Computed values

Task: estimate the DFT (r2SCAN) result for MnPd9Sn2 in P4/mmm.
Answer: formation energy per atom -0.44 eV/atom

Q: What does DFT (r2SCAN) give for ZrTa4Nb in P-3m1, #164?
A: The unscreened plasma frequency is 6.48 eV, the rms electron group velocity at EF is 4.68 ×10⁵ m/s, the bulk resistivity × electron mean free path is 6.04 ×10⁻¹⁶ Ω m², the minimum plasma energy ħω_p is 6.29 eV, the maximum plasma frequency is 6.85 eV and the ρλ along the most favorable axis is 5.76 ×10⁻¹⁶ Ω m².

Task: estimate the r2SCAN+rVV10 result for Cs4Bi2CuCl12 in C2/m.
Answer: ΔE to next VB (same spin) 0.00 eV

Q: What does DFT (r2SCAN) give for Pd15PtIn4 in P4/mmm, #123?
A: The DOS at the Fermi level is 0.88 per eV per atom.

Task: estimate the r2SCAN + SOC result for fluorite-type uranium dinitride.
Answer: VB spin splitting 0.00 meV, k-linear spin-splitting coefficient of the valence band 0.00 eV Å, conduction-band spin splitting 0.00 meV and spin-splitting parameter α of the conduction band 0.00 eV Å

Q: What does DFT (r2SCAN) give for Sc2Zr3Fe2 in C2/m, #12?
A: The DOS at the Fermi level is 0.80 per eV per atom.

Task: estimate the DFT (r2SCAN) result for CsCl-type TmTl.
Answer: imaginary dielectric function ε2 (interband only) at 0.5 eV 17, imaginary dielectric function ε2 (interband only) at 0.75 eV 35, imaginary dielectric function ε2 (interband only) at 1 eV 47, imaginary dielectric function ε2 (interband only) at 1.25 eV 37, imaginary dielectric function ε2 (interband only) at 1.5 eV 28 and imaginary dielectric function ε2 (interband only) at 2 eV 25

Q: What does DFT (r2SCAN) give for Cu3Te4 in C2/m, #12?
A: The optical reflectivity R at 450 nm is 41 %, the optical reflectivity R at 550 nm is 77 %, the optical reflectivity R at 633 nm is 81 % and the optical reflectivity R at 650 nm is 81 %.

Task: estimate the r2SCAN+U+rVV10 result for TlBaMnCl5 in C2/c, #15.
Answer: shortest Mn–Cl distance 2.37 Å, shortest Ba–Cl distance 2.95 Å and shortest Tl–Cl distance 2.99 Å

Q: What does r2SCAN+rVV10 shifted to the HSE06 gap give for C9H8N4 in P4_2/n, #86?
A: The ordinary refractive index at 589 nm is 1.64 and the index of refraction for c-polarized light (589 nm) is 1.66.

Task: estimate the DFT (r2SCAN) result for LaY2Fe9 in R-3m, #166.
Answer: formation energy per atom 0.08 eV/atom

Task: estimate the hybrid DFT (HSE06) result for Lu2Cu2O5 in Pna2_1, #33.
Answer: largest absolute integrated magnetization in any Cu atomic sphere 0.72 μB and largest absolute integrated magnetization in any O atomic sphere 0.14 μB

Q: What does DFT (r2SCAN) give for Y2Co2Si2C in C2/m, #12?
A: The principal EFG component Vzz at the Si site is 3.50 ×10²¹ V/m², the η of the EFG at Si is 0.15, the principal EFG component Vzz at the C site is -2.86 ×10²¹ V/m² and the η of the EFG at C is 0.54.

Q: What does hybrid DFT (HSE06) give for Cs3Rb2AgCl6 in C2/m?
A: The theoretical Eg^dir is 4.70 eV and the theoretical band gap including spin-orbit coupling is 4.67 eV.

Task: estimate the DFT (r2SCAN) result for ZrNbSi in I4/mmm, #139.
Answer: optical reflectivity R at 450 nm 50 %, optical reflectivity R at 550 nm 55 %, optical reflectivity R at 633 nm 58 % and optical reflectivity R at 650 nm 57 %

Q: What does r2SCAN+rVV10 give for C6H6O2S in P21/c?
A: The average Bader volume of C is 9.7 Å³, the average Bader volume of H is 5.4 Å³, the average Bader volume of O is 14.8 Å³ and the average Bader volume of S is 30.5 Å³.